First-principles data

compound  space group  case  functional  remark  A$_{iso}$(²⁹Si) [MHz]  axial spin-dipolar term b of the ²⁹Si A-tensor (A∥ = a$_{iso}$ + 2b) [MHz]
quartz (SiO$_2$)  P3$_2$21, no. 154  fluorine in an interstitial position complexed with arsenic incorporated on the silicon sublattice, charge +1, spin 1/2, about C1 symmetry, nucleus: Si with 4 O at 1.60 to 1.65 Å, 2.57 Å from the atom with the most spin  r2SCAN on HSE06 geometries  the isotropic part lacks core polarization  15.3  -0.74
Si  -  interstitial silicon complexed with a substitutional antimony impurity, charge 0, spin 1/2, about Cs symmetry, nucleus: Si with 3 Si at 2.30 to 2.34 Å and 1 Sb at 2.45 Å, part of the defect, 2.45 Å from the atom with the most spin  DD-PBE0 on HSE06 geometries  the isotropic part lacks core polarization  6.25  -0.99
beta-Si3N4  P63/m  C on Si's site next to C on Si's site, charge -1, spin 1/2, about C1 symmetry, nucleus: Si with 4 N at 1.72 to 1.74 Å, 2.58 Å from the atom with the most spin  r2SCAN on HSE06 geometries  this charge is never the stable one; the isotropic part lacks core polarization  -86.2  -4.52
4H-SiC  P63mc  vacancy of C next to interstitial H, 4H polytype, charge 0, spin 1/2, on the quasi-cubic site of C, about Cs symmetry, nucleus: Si with 1 H at 1.75 Å and 3 C at 1.87 to 1.90 Å, with the most spin  DD-PBE0 on HSE06 geometries  the isotropic part lacks core polarization  -349  -43.7
zircon (ZrSiO$_4$)  -  silicon vacancy, charge -3, spin 1/2, about Cs symmetry, nucleus: Si with 4 O at 1.62 to 1.63 Å, 3.74 Å from the atom with the most spin  r2SCAN on HSE06 geometries  this charge is never the stable one; the isotropic part lacks core polarization  -26.8  -2.91